Calculated properties

| Formula | Symmetry | System | Functional | Remark | Result |
|---|---|---|---|---|---|
| RbLiRhF6 | P312 | (11-20) surface, 5.3 Å film | HSE06 | - | EA 6.47 eV |
| Y3Pd12In | P4/mmm, tetragonal | tantalum substituting for yttrium (Ta_Y) (site 2 of 2), site fraction 1/6 | SG4 | - | density of states within about 0.4 eV of the Fermi energy 0.569 states/eV per atom |
| Sc5SiS5 | C2/m, monoclinic | neutral scandium vacancy (V_Sc) (site 3 of 3), 44-atom supercell, elemental reference states | r²SCAN | - | energy of formation 4.38 eV |
| ordered In0.5Ga0.5Se0.5Te0.5 | - | sheet | r2SCAN+D3(BJ)-ATM | doubtful | EA 4.64 eV |
| Sc2TiO5 | Cmcm | (001) surface, 10.0 Å film | HSE12s | - | ionization potential (IP) 8.74 eV |
| perovskite InCrO3 | - | (001) surface, 5.2 Å thick layer | HISS | not the ground state | magnetic moment per atom 0.60 μB/atom |
| Cs2AgAs | Cmcm, orthorhombic | neutral cesium vacancy (V_Cs), 32-atom supercell, elemental reference states | HSE06 | doubtful: it includes the strain energy of another functional's geometry | energy of formation 1.32 eV |
| Li2PdBr6 | P-31m | neutral Br vacancy, 27-atom cell, from the pure elements | rVV10 | - | energy of formation 1.32 eV |
| Ca2Rh3Pt | R-3m, rhombohedral | cobalt substituting for rhodium (Co_Rh), site fraction 1/12 | HSE06 | doubtful: it includes the strain energy of another functional's geometry | substitution energy 0.06 eV |
| MgSc2GeO6 | R3, rhombohedral | - | rev-vdW-DF2 | doubtful: it includes the strain energy of another functional's geometry | ΔE_f -3.01 eV atom⁻¹ |
| WTe2 | P-6m2, hexagonal | sheet, number of layers: 1 | rVV10 | - | EA 3.80 eV |
| Ti2CO | I41/amd, tetragonal | - | r²SCAN | - | density of states within about 0.4 eV of the Fermi energy 0.373 states/eV per atom |